DFT-PBEsol run on Bi3O4Cl [No. 123] finished: static dielectric constant = 35.5
SevenNet-0 (machine-learned potential) run on Li2CsSb [No. 38] finished: bulk modulus = 17 GPa
WC run on InAgCs2Cl6 double perovskite finished: calculated band gap = 0.91 eV
DFT-PBEsol run on AgYLaSc [No. 99] finished: elastic constant C33 = 53.54 GPa, elastic constant C44 = 37.61 GPa, Drude plasma energy (mean over directions) = 3.835 eV, Drude plasma energy (in the basal plane) = 4.199 eV, Drude plasma energy (along c) = 2.976 eV, resistivity times mean free path, ρλ (mean over directions) = 11.77 10⁻¹⁶ Ω m²
r²SCAN+rVV10 run on ordered Sn0.4Si0.1Ge0.5 [No. 8] finished: density of states within about 0.4 eV of the Fermi level = 0.041 states/eV per atom
PET-MAD-S 1.6 (machine-learned potential) run on Ba4TeO3 [No. 221] finished: elastic Debye temperature = 270.9 K
DFT (r2SCAN) run on HgSb2Se2Cl2 [C2/m] finished: calculated smallest direct gap = 1.242 eV
DFT (r2SCAN) run on Mg2Zn5Se7 [R3m] finished: formation energy = -1.01 eV per atom
hybrid DFT (HSE06) run on SnAu2MgTe4 [No. 82] finished: calculated band gap = 0.24 eV
DFT (r2SCAN) run on AlSrF6 [No. 225], with the lattice vectors of CaAlF6 finished: mean distance to the nearest neighbour = 1.817 Å, mean distance from the Sr site to its 6 nearest neighbours = 2.286 Å
DFT (r2SCAN) run on Zr8AgAuIn2 [C2/m], +1% biaxial strain in the (001) plane finished: lowest optical phonon at the zone centre (negative if imaginary) = 61.85 cm⁻¹
SevenNet-l3i5 (machine-learned potential) run on GeSb3 [R-3m] finished: volume = 29.7 Å³ per atom
DFT-PBEsol run on BiBa2K2Sb [No. 115], -0.75% equibiaxial strain in (100) finished: energy relative to the unstrained cell = 0.548 meV/atom, mean in-plane stress, positive in tension = -0.257 GPa
DFT-PBEsol run on Zr2N2Se [No. 194], +0.5% equibiaxial strain in (0001) finished: volume = 15.0 Å³ per atom
PET-OMat-S+D3(BJ) (machine-learned potential) run on ordered In0.6Ga0.4P0.6Sb0.4 [No. 160], +3% axial strain in the [1-100] direction (remark: without LO-TO splitting) finished: highest zone-center phonon frequency = 345 cm⁻¹
r²SCAN+D4 run on PbFCl-type BaFCl, +2.4% shear deformation between [001] and [110] finished: energy relative to the unstrained cell = 0.900 meV/atom, shear stress = 0.518 GPa
r²SCAN+rVV10+SOC run on RhLaGe3 [No. 107] finished: volume = 19.6 Å³ per atom
LDA (VWN) run on Nb2CuCS2 [P3m1] finished: density of states within about 0.2 eV of the Fermi level = 0.277 states/eV per atom
DFT (r2SCAN) run on MnSr2O3 [No. 71], +1% axial strain in the [010] direction (remark: without LO-TO splitting) finished: highest zone-center phonon frequency = 509 cm⁻¹
DFT (r2SCAN) run on RhAuMnHf [No. 216], with the lattice vectors of HfMnRuRh finished: lowest optical phonon at the zone centre (negative if imaginary) = 113.0 cm⁻¹
HISS run on ScSbO4 [I41/a] (remark: doubtful) finished: hole mass (harmonic mean over directions) = 3.006 m_e
DFT-PBEsol run on KLiPdF6 [P312], on the lattice of RbLiPdF6 finished: static dielectric constant = 5.8
TM run on MoVSi [No. 46] finished: density of states within about 0.2 eV of the Fermi level = 0.905 states/eV per atom
Stillinger-Weber (force field) run on ordered ZnS0.25Se0.75 [No. 156], at 3 gigapascals (remark: without LO-TO splitting) finished: highest zone-center phonon frequency = 455 cm⁻¹